Q: What does DFT-PBEsol give for Ag3Na3Sb2 (R-3m) (+2% axial strain along [0001] at fixed cross-section)?
A: The lowest zone-centre optic mode frequency (negative when imaginary) is 42.50 1/cm.